Compound, Space group, Case, Theory, Result
TiVSi2, R-3m, -, PET-MAD-S 1.6 (machine-learned potential), volume 15.2 Å³ per atom
Li2TaNbO6, C2, -0.75% biaxial strain in the (001) plane, HSE06@PBE, calculated smallest direct gap 5.682 eV
Mg3PSb, Pmm2, -, PET-OMAD-S (machine-learned potential), energy of formation -0.44 eV per atom
Au2PdIn3Sn6, Cm, -0.75% biaxial strain in the (100) plane, GGA-PBEsol, longest distance from Au to its first shell of neighbours 2.927 Å; strain normal to the (100) plane 1.129 %